First-principles data

Compound  Symmetry  Functional  Bi 6p orbital occupancy per atom  Centre of gravity of the occupied Bi 6p states with respect to the top of the valence band [eV]
Ba8AgBi5  I-4  r²SCAN+rVV10  4.9  -0.86